Simulation summary

Calculations on Zr5Ti3Se8 (Cm) with PET-MAD-S 1.6 (machine-learned potential) (remark: doubtful: the cell and its end members may not have kept one structure) yield a mixing energy relative to TiSe and ZrSe in the Pnma structure of 15.91 meV atom⁻¹.
Calculations on Zr3TiSe4 (Fdd2, #43) with r²SCAN (remark: doubtful: the cells may differ in a second way, such as a distortion that only some of them made, so their differences needn't come from the stated change) yield a mixing energy relative to TiSe and ZrSe in the Pnma structure of 32.33 meV atom⁻¹.